DFT results

Within r2SCAN+rVV10, Cs$_{2}$MnGeCl$_{6}$ (Amm2) is found to have an effective hole mass m$_{h}$* along the direction of largest mass of 4.60 m_0, an energy separation to the next band at the valence band maximum of 1.49 eV, a minimum energy separation to the next conduction band for states near the CBM of 0.01 eV, a minimum splitting between the top two valence bands near the VBM of 1.30 eV, an abs(E$_{c}$↑ − E$_{c}$↓) of 0.00 eV and an absolute VBM offset between spin channels of 0.00 eV. Within r2SCAN, rhombohedral Bi2Te3 (R-3m) is found to have an effective hole mass m$_{h}$* along the direction of largest mass of 0.57 m_0, an energy separation to the next band at the valence band maximum of 0.89 eV, a minimum energy separation to the next conduction band for states near the CBM of 0.22 eV, a minimum splitting between the top two valence bands near the VBM of 0.78 eV and a r2SCAN conduction-band N$_{v}$*K* of 1.1. Experimentally, it has a hole mass of 0.2 m_e (300 K). CsLiSn2O3 (R-3c) was studied in r2SCAN+rVV10, where its effective hole mass m$_{h}$* along the direction of largest mass equals 0.59 m_0, its energy separation to the next band at the valence band maximum equals 1.03 eV, its minimum energy separation to the next conduction band for states near the CBM equals 0.80 eV and its minimum splitting between the top two valence bands near the VBM equals 0.79 eV. NbS$_{2}$ICl (Cm) was studied in r2SCAN+rVV10 (remark: or more), where its effective hole mass m$_{h}$* along the direction of largest mass equals 50 m_0. α-germanium selenide (Pnma) was studied in r2SCAN+rVV10, where its effective hole mass m$_{h}$* along the direction of largest mass equals 1.58 m_0, its energy separation to the next band at the valence band maximum equals 0.94 eV, its minimum energy separation to the next conduction band for states near the CBM equals 1.28 eV, its minimum splitting between the top two valence bands near the VBM equals 0.36 eV, its abs(E$_{c}$↑ − E$_{c}$↓) equals 0.00 eV and its absolute VBM offset between spin channels equals 0.00 eV. Within r2SCAN, Bi$_{2}$GeO$_{5}$ (Cmc2$_{1}$) is found to have an effective hole mass m$_{h}$* along the direction of largest mass of 5.90 m_0, an energy separation to the next band at the valence band maximum of 0.49 eV, a minimum energy separation to the next conduction band for states near the CBM of 1.10 eV and a minimum splitting between the top two valence bands near the VBM of 0.26 eV. Zn4Sb2O9 (P-3c1) was studied in r2SCAN, where its effective hole mass m$_{h}$* along the direction of largest mass equals 3.46 m_0, its energy separation to the next band at the valence band maximum equals 0.17 eV, its minimum energy separation to the next conduction band for states near the CBM equals 1.27 eV, its minimum splitting between the top two valence bands near the VBM equals 0.00 eV, its abs(E$_{c}$↑ − E$_{c}$↓) equals 0.00 eV and its absolute VBM offset between spin channels equals 0.00 eV. Within r2SCAN+rVV10, AsTe$_{4}$I (P3m1) is found to have an effective hole mass m$_{h}$* along the direction of largest mass of 0.83 m_0, an energy separation to the next band at the valence band maximum of 0.50 eV, a minimum energy separation to the next conduction band for states near the CBM of 0.35 eV, a minimum splitting between the top two valence bands near the VBM of 0.34 eV and a mean effective mass m* of the heavier charge carrier of 0.54 m_0. LiCrS$_{2}$ (P$\bar{3}$m1) was studied in r2SCAN+rVV10, where its effective hole mass m$_{h}$* along the direction of largest mass equals 7.71 m_0, its energy separation to the next band at the valence band maximum equals 0.05 eV, its minimum energy separation to the next conduction band for states near the CBM equals 0.06 eV and its minimum splitting between the top two valence bands near the VBM equals 0.01 eV. Within r2SCAN+rVV10, BaSn$_{3}$S$_{4}$ (R3m) is found to have an effective hole mass m$_{h}$* along the direction of largest mass of 0.62 m_0, an energy separation to the next band at the valence band maximum of 0.00 eV, a minimum energy separation to the next conduction band for states near the CBM of 0.74 eV, a minimum splitting between the top two valence bands near the VBM of 0.00 eV, an abs(E$_{c}$↑ − E$_{c}$↓) of 0.00 eV and an absolute VBM offset between spin channels of 0.00 eV. Within r2SCAN, thenardite-type cadmium orthosilicate is found to have an effective hole mass m$_{h}$* along the direction of largest mass of 4.16 m_0, an energy separation to the next band at the valence band maximum of 0.12 eV, a minimum energy separation to the next conduction band for states near the CBM of 3.57 eV and a minimum splitting between the top two valence bands near the VBM of 0.00 eV. mercurous molybdate (P2/c) was studied in r2SCAN+rVV10, where its effective hole mass m$_{h}$* along the direction of largest mass equals 3.68 m_0, its energy separation to the next band at the valence band maximum equals 0.20 eV, its minimum energy separation to the next conduction band for states near the CBM equals 0.85 eV, its minimum splitting between the top two valence bands near the VBM equals 0.06 eV, its abs(E$_{c}$↑ − E$_{c}$↓) equals 0.00 eV and its absolute VBM offset between spin channels equals 0.00 eV. CuMg4AsS3 (P3m1) was studied in a calculation of effective masses (r2SCAN on HSE06's structure, without spin-orbit coupling) (remark: or more), where its effective hole mass m$_{h}$* along the direction of largest mass equals 50 m_0. MgCdBr4 (R-3m) was studied in r2SCAN, where its effective hole mass m$_{h}$* along the direction of largest mass equals 18.87 m_0, its energy separation to the next band at the valence band maximum equals 0.00 eV, its minimum energy separation to the next conduction band for states near the CBM equals 1.56 eV, its minimum splitting between the top two valence bands near the VBM equals 0.00 eV and its avg. in-plane m$_{h}$* from r2SCAN equals 2.47 m_0. Within r2SCAN+rVV10, GeAsP (Pmc2$_{1}$) is found to have an effective hole mass m$_{h}$* along the direction of largest mass of 1.35 m_0, an energy separation to the next band at the valence band maximum of 0.27 eV, a minimum energy separation to the next conduction band for states near the CBM of 0.00 eV, a minimum splitting between the top two valence bands near the VBM of 0.00 eV and a limited electron DOS mass of 1.63 m_0. BiNbO4 (P2/c) was studied in r2SCAN, where its effective hole mass m$_{h}$* along the direction of largest mass equals 2.29 m_0, its energy separation to the next band at the valence band maximum equals 0.86 eV, its minimum energy separation to the next conduction band for states near the CBM equals 0.42 eV and its minimum splitting between the top two valence bands near the VBM equals 0.66 eV.